DFT results

Compound & Symmetry & Case & Functional & VBM depth below vacuum [eV] \\
\hline
CaZnAs & C2/m & (010) surface, 6.3 Å film & LDA & 3.71 \\
Mg$_{3}$O$_{4}$Zn & Imm2 & (100) slab, 5.2-Å-thick slab & r2SCAN & 5.29 \\